Simulation summary

Crystal; Symmetry; Method; Result
MgCoRu2C; No. 123; DFT-r2SCAN; "cobalt 3d density of states at the Fermi energy per eV per cobalt atom 0.51; ruthenium 4d density of states at the Fermi energy per eV per ruthenium atom 1.25; carbon 2p density of states at the Fermi energy per eV per carbon atom 0.092"
Ti3Ni3GeSi2; No. 189; DFT-r2SCAN; "titanium 3d density of states at the Fermi energy per eV per titanium atom 0.95; nickel 3d density of states at the Fermi energy per eV per nickel atom 0.61; germanium 4s density of states at the Fermi energy per eV per germanium atom 0.019; germanium 4p density of states at the Fermi energy per eV per germanium atom 0.28; silicon 3p density of states at the Fermi energy per eV per silicon atom 0.097"
LuCoGe2; No. 63; DFT-r2SCAN; "lutetium 5d density of states at the Fermi energy per eV per lutetium atom 0.41; lutetium 4f density of states at the Fermi energy per eV per lutetium atom 0.002; cobalt 3d density of states at the Fermi energy per eV per cobalt atom 0.67; germanium 4s density of states at the Fermi energy per eV per germanium atom 0.032; germanium 4p density of states at the Fermi energy per eV per germanium atom 0.19"
Nb3V5Ir4B8; No. 6; DFT-r2SCAN; "niobium 4d density of states at the Fermi energy per eV per niobium atom 0.52; vanadium 3d density of states at the Fermi energy per eV per vanadium atom 0.98; iridium 5d density of states at the Fermi energy per eV per iridium atom 0.65; boron 2p density of states at the Fermi energy per eV per boron atom 0.10"